First-principles data

When Fe on Zn's site at the Se core of the 30° Shockley partial in ZnSe in F-43m (Burgers vector 1/6⟨112⟩, line along ⟨110⟩, glide plane (111), lowest core structure found, one defect per 16.0 Å of line) is calculated with r2SCAN (remark: this method missed its lab check in Si), the binding energy to the dislocation (positive = attractive) at a Fermi level 0.59 eV above the VBM is 0.65 eV and the binding energy to the dislocation (positive = attractive) at a Fermi level 1.77 eV above the VBM is 0.15 eV.
When Cu_In at the In core of the 30° Shockley partial dislocation in indium monophosphide in F-43m (Burgers vector 1/6⟨112⟩, line along ⟨110⟩, glide plane (111), core structure: glide set, with its core atoms paired along the line, one defect per 16.7 Å of line) is calculated with r2SCAN (remark: this method missed its lab check in Si), the binding energy to the dislocation (positive = attractive) at a Fermi level 0.56 eV above the VBM is 1.49 eV and the binding energy to the dislocation (positive = attractive) at a Fermi level 1.01 eV above the VBM is 0.59 eV.